First-principles data

Mg3CdZn3O7 [R3m, #160], point defect V_Zn^0 (site 3 of 3), 42-atom cell by GAM → total spin moment ms of the cell 2 μ_B, maximum site-projected spin moment 0.366 μ_B
M-type gadolinium orthotantalate, point defect P_O (3-fold site), 1 in 16 by vdW-DF2 → total spin moment ms of the cell 29 μ_B, maximum site-projected spin moment 6.795 μ_B